Computed values

compound & space group & functional & remark & result \\
\hline
RbCdPuSe3 & Cmcm & r2SCAN+rVV10 & - & calculated band gap 0.60 eV \\
NaMnBrCl2 & Cmcm & r2SCAN+U & - & net magnetic moment μ 0.00 μB per atom \\
CaMgMnF6 & P-31c & r2SCAN+U & - & ∂Eg/∂p -15.5 meV/GPa; calculated volumetric deformation potential of the energy gap 1.22 eV; calculated rate of change of the minimum vertical gap with the natural logarithm of volume 1.25 eV; fractional change in magnetic moment per fractional change in volume 0.00; hydrostatic bulk modulus 78.6 GPa \\
Ir2ZnIn2 & C2/c & r²SCAN & - & plasma frequency 3.11 eV; Fermi-surface rms average of vF 4.26 ×10⁵ m/s; resistivity–mean free path product (ρλ) 23.0 ×10⁻¹⁶ Ω m²; lowest free-carrier plasma energy 2.39 eV; maximum plasma frequency 3.46 eV; ρλ along the most favorable axis 18.6 ×10⁻¹⁶ Ω m² \\
Ni5PtZn2 & Cmmm & r²SCAN & - & real relative permittivity (n² − k²) at 633 nm -10; optical dielectric constant (imaginary part, 633 nm) 22 \\
LiNd4AgO8 & Cmmm & HSE06 & 4f levels left out & calculated band gap 2.25 eV \\
Fe2NbBr8 & C2/m & r2SCAN+U+rVV10 shifted to the HSE06 gap & - & calculated blueshift of the absorption onset from the bandgap 0.11 eV; direct absorption onset at α = 10 μm⁻¹ 2.27 eV; α_dir(589 nm) 0.017 per μm; ideal solar conversion efficiency of a 0.5 micron thick PV cell without phonon-assisted absorption 21.0 % \\
TmBi2O4Cl & P4/mmm & GW (G₀W₀@r2SCAN) & 4f levels left out & calculated band gap 2.96 eV \\